tetragonal Mo2B (I4/mcm): calculated and measured properties

Density: calculated: r²SCAN 9.24 g/cm³; LDA 9.599 g/cm³; r²SCAN+rVV10 9.29 g/cm³; PBE 9.17 g/cm³ | measured: 9.26 g/cm³ (tetragonal)
Lattice constant c: calculated: LDA 4.699 Å; r²SCAN 4.755 Å | measured: 4.74 Å (CuAl2 type (C16)); 4.735 Å (CuAl2 type); 4.75 Å (C16); 4.739 Å (tetragonal I4/mcm, 0 K)
Debye temperature: calculated: r²SCAN 595 K | measured: 478 K (calorimetric, low-temperature specific heat)